| crystal | system | functional | remark | potential step (top vacuum minus bottom vacuum) [mV] |
|---|---|---|---|---|
| bilayer of ZrSSe (Se-Zr-S from the bottom) on GaSe midway between AbbA BaC and AbbA CbA stacking | sites lettered from the bottom, anions in capitals, strained to a common lattice | rev-vdW-DF2 | not checked against measurements | -40.5 |